Computed values

crystal & case & theory & remark & result \\
\hline
amorphous SiO$_2$ with a surface OH concentration of 4.1 × 10¹⁴ cm⁻² & etch step (*O)2Si(OH)2 + H2O(g) → (*O)Si(OH)3 + *OH (H2O breaking the Si-O back bond; once the site has reacted with 1 H2O), reacting Si initially has O nearest neighbors at 1.62, 1.63, 1.63 and 1.64 Å and loses its bond to the one at 1.63 Å, 1.45 nm² cell & r²SCAN+rVV10 & one patch of a glass that a learned potential made; one site of one small amorphous model; the surface is metastable, as it has a lower form & Si-O distance at the transition state (a bond that the reaction forms) 1.80 Å; O-H distance at the transition state (a bond that the reaction forms) 1.31 Å; O-H distance at the transition state (a bond that the reaction breaks) 1.12 Å; Si-O distance at the transition state (a bond that the reaction breaks) 1.98 Å; lower bound on the transition state's imaginary frequency 710 cm-1 \\
Si(111), with one H on each top Si atom & etch step (*Si)SiI3 + H2O(g) → *SiH + SiI3(OH)(g) (H2O breaking the last Si-Si back bond), 1.15 nm² cell & r²SCAN+rVV10 & - & Si-O distance at the transition state (a bond that the reaction forms) 1.79 Å; Si-H distance at the transition state (a bond that the reaction forms) 2.06 Å; O-H distance at the transition state (a bond that the reaction breaks) 1.04 Å; Si-Si distance at the transition state (a bond that the reaction breaks) 3.24 Å; lower bound on the transition state's imaginary frequency 304 cm-1 \\